Simulation summary

RPBE on r²SCAN geometries gives platinum diffusion by exchange with a vacancy in trigonal diniobium nitride (Nb2N) (P-31m) (on Nb's site, paired with a vacancy of Nb, rich limits set by the pure elements or spontaneous vacancies, ignoring other compounds) (remark: the same calculation in r2SCAN missed its lab check; diffusion in real samples may be far faster) an activation energy for diffusion including vacancy formation in the niobium-rich limit of 5.34 eV and an activation energy for diffusion including vacancy formation in the nitrogen-rich limit of 4.12 eV. DD-RSH-CAM gives Mg on Ti's site in rutile TiO2 (P42/mnm) a (2-/0) defect level above the top of the valence band of 0.94 eV. r²SCAN+rVV10 predicts that a loss peak (mostly the O-H stretch of OH bonded to B) in the infrared difference spectrum (after less before, reacting groups only, field normal to the surface, 20 cm-1 line width) of the step B-O-H* + Hf(NMe2)4 → B-O-Hf(NMe2)3* + HNMe2 (earlier: BCl3 binds at O-H and loses Cl as HCl, then H2O replaces the grafted group's Cl with OH, releasing HCl (twice)) on α-cristobalite SiO2(101) with 4.9 single silanols per nm² (1.6 nm² cell) (remark: such values missed their lab check in r2SCAN+rVV10; the product may have lower forms) has a wave number (harmonic) of 3809 cm-1. HSE06 gives a palladium atom occupying a magnesium lattice site (Pd_{Mg}) in rock salt magnesium oxide (charge +1, spin 1/2, about D4h symmetry, nucleus: O with 1 Pd at 2.05 Å and 5 Mg at 2.12 to 2.19 Å, 2.05 Å from the atom with the most spin, mean of 4 alike) an atomic p spin population ρp (PAW sphere) of 0.015 electrons. ωB97X-D3(BJ) predicts that the reactant-side complex (gas-phase ligand exchange, ScH2Cl + SiH4 → ScH3 + SiH3Cl) (singlet) has a Mayer bond order of the additional H–Si bond between the two reactants of 0.14 and a Hirshfeld charge of the first reactant fragment of -0.17 e. r²SCAN+rVV10 gives a shorted capacitor of wurtzite Al0.67Sc0.33N (0001) between Mo(110) electrodes (8 cation planes thick, ordered alloy with zigzag chains of the rarer cation, bcc Mo strained to fit the film, abrupt single-domain model, polarized from bottom to top, with one N vacancy in the layer of cation plane 5 from the bottom, one per 83 Å², neutral cell, planes counted from the interface that the polarization points away from) (remark: not checked against measurements) a layer-projected DOS at the Fermi energy, cation layer 7 of 0.012 per eV per cation and a layer-projected DOS at the Fermi energy, cation layer 8 of 0.058 per eV per cation. r2SCAN gives an O atom (bonded to 2 In and 2 Zn; 3.88 Å from the defect) at an O vacancy holding one H (charge +1; as H on metal; the missing O was bonded to 1 In and 2 Zn; nearest metals Zn at 1.9 Å, In at 1.9 Å, Zn at 2.4 Å, In at 3.4 Å and In at 3.5 Å) in amorphous indium-zinc oxide (2:1 In:Zn) (remark: not checked against measurements; a learned potential made the glass; without the cell's charged background, about 0.2 eV higher per unit of positive charge; with the core hole its sign may differ) an O 1s BE shift (initial state only) vs. mean O BE of the defect-free film of -0.03 eV and an initial-state O 1s core-level shift (CLS) from the same atom's binding energy in the pristine structure of -0.06 eV. r2SCAN gives F_i in a-In-Ga-Zn-O (In:Ga:Zn = 1:1:4) (at a site where it rests at charge -1 as a fluoride ion, with F bonded to Zn at 2.12 Å, In at 2.20 Å, In at 2.45 Å, Fermi level at the conduction band minimum, against ½F2) (remark: a learned potential made the glass; not checked against measurements; one site in one model) an E_f (q = -1) of -3.42 eV. r²SCAN+rVV10 predicts that one triplet O2 molecule in glassy TiSi2O6 (at one cell's lowest site, centred 2.97 Å from the nearest atom of the undisturbed glass, closest contact O to O 2.94 Å) (remark: not checked against measurements; a learned potential made the glass; the search can miss sites where the gas takes an electron or reacts) has a solution energy (relative to the free gas, negative if bound) of -0.32 eV and a zero-point energy (ZPE) contribution to the energy of solution of 0.02 eV. r2SCAN gives hydrogen interstitial (H_i) in amorphous Ga-Sn oxide with Ga:Sn = 1:1 (charge -1, as a hydroxyl whose O is bonded to Ga at 1.95 Å, Sn at 2.16 Å, with the next O 1.67 Å from H) (remark: a learned potential made the glass; this method's wavenumbers just missed their lab check) a harmonic wavenumber of the O–H stretching mode of 2940 cm-1, a length of the O–H bond of 1.004 Å and a QB(H) of 0.63 e. binary-encounter-Bethe (BEB) theory on Hartree-Fock orbitals with an ωB97M-V threshold predicts that gaseous SiH2(NsBu2) (name: (di-sec-butylamido)dihydridosilicon) (remark: this method missed its lab check) has a peak electron-impact total ionization cross section (TICS) of 26.8 Å². r2SCAN predicts that the hydrogen–fluorine complex (H_{i}–F_{O}) in ordered Hf0.5Zr0.5O2 (Pc) (on the O site with 1 Hf + 2 Zr neighbours at a mean 2.11 Å, net spin 1 μB at charge +1 and 0 μB at charge 0, in a metastable form at charge 0) (remark: one charge is never the lowest (negative U); this method missed its lab check) has a (0/1+) defect level above the top of the valence band of 4.33 eV and a (0/1+) defect level below the bottom of the conduction band of 0.14 eV.